Simulation summary

1. reaction Cu(hfac)(cod)* → Cu(hfac)* + cod* on Al-terminated θ-CuAl2(001) precovered with 3.8 C2H5 per nm², 1.83 nm² cell, cod: 1,5-cyclooctadiene, hfac: hexafluoroacetylacetonate: harmonic transition-state theory on r2SCAN+rVV10//rev-vdW-DF2 (remark: the same calculation in rev-vdW-DF2 missed its lab check on clean surfaces' barriers; the surface itself rearranges; the layer rearranges into a higher form than its reference, and a lower one may exist; may be too fast, as any rise to the separated fragments isn't counted; further bonds break past the saddle) log10 γ (reaction probability per gas-phase collision with the surface, no blocking by the layer, 300 °C) 0.0